Task: estimate the r2SCAN+rVV10 result for a surface Hf atom (bonded to 6 O, and to Cl of the adsorbate; 3.3 Å below the adsorbate-free surface's top heavy atom) beside intact adsorbed GaCl3 on amorphous HfO2 with 6.7 OH per nm² (coverage 0.84 per nm²) (remark: one small patch, and a learned potential made the glass; a bond of the surface opens).
Answer: shortest Hf–O bond length 1.97 Å, Hf-O bond length (max) 2.36 Å and interatomic distance of the Hf-Cl bond (substrate to adsorbate) 3.05 Å

Task: estimate the r2SCAN+rVV10 result for a Hf atom (in a molecule with no bond to the surface; bonded to 4 O) of intact adsorbed Hf(OMe)4 on H-covered Ru(0001) (θ = 1 ML, fcc sites) (adsorbed at an areal density of 0.99/nm²).
Answer: shortest Hf–O bond length 1.90 Å, Hf-O bond length (max) 1.93 Å and Δz above the uppermost heavy atom of the adsorbate-free surface 4.0 Å